the second intermediate in the aqueous cleavage of the Zr-O bond of ZrF3-OSi(OH)3 (a cluster model of a silicate of Zr) by HCl, 3 further explicit waters, etchant at 1 mol/L, its parts already together, a path on which the metal first binds the new group; at this point: with the bond whole and a new group other than water on the metal | ωB97M-V/SMD//B3LYP-D4 | Wiberg index of the scissile Zr–O bond to the leaving group: 0.34 | intrinsic atomic orbital (IAO) charge on the Zr center: 1.80 e | q_IAO(leaving O): -0.88 e | WBI(Zr–Cl, new bond): 0.64
fourth transition state in the aqueous cleavage of the Zr-O bond of ZrF3-OSi(OH)3 (a cluster model of a silicate of Zr) by HF with H3O⁺, 3 further explicit waters, etchant at 1 mol/L, its parts already together, a path on which the metal first binds the new group; at this point: Zr-O breaks | ωB97M-V/SMD//B3LYP-D4 | Wiberg index of the scissile Zr–O bond to the leaving group: 0.08 | intrinsic atomic orbital (IAO) charge on the Zr center: 1.92 e | q_IAO(leaving O): -0.88 e